Calculated properties

Calculations on RbLaSe4 (P4/nbm) with r2SCAN+rVV10 yield a formation energy of -1.42 eV/atom. With DFT (r2SCAN), we obtain for TaVFe intermetallic (Imma) a formation energy of -0.12 eV/atom. Calculations on MnNbF₆ (manganese niobium fluoride) (Fm-3m) with r2SCAN+U yield a formation energy of -3.15 eV/atom. Calculations on CsAgPmCl₅ (cesium silver promethium chloride) (C2/c) with r2SCAN+rVV10 yield a formation energy of -2.08 eV/atom. With DFT (r2SCAN), we obtain for AlNb₃(AsO₄)₆ (R3) a formation energy of -1.94 eV/atom. Calculations on BeIn₂Se₄ (beryllium indium selenide) (I-42m) with r2SCAN+rVV10 yield a formation energy of -0.75 eV/atom. With r2SCAN+U, we obtain for Ba₂FeOsO₆ (barium iron osmium oxide) (R-3m) a formation energy of -2.27 eV/atom. With r2SCAN+rVV10, we obtain for C32H34B2N4O4 (P-1) a formation energy of -0.21 eV/atom.